Task: estimate the r²SCAN result for Nb migration by the interstitial mechanism in V2AlC in P63/mmc.
Answer: magnetic moment of Nb in the lowest-energy state 0 Bohr magnetons, relaxation volume Ω$_{rel}$ of the lowest-energy state 20.9 Å3, minimum Nb-C distance in the ground state 2.13 Å and minimum Nb-Al distance in the ground state 2.72 Å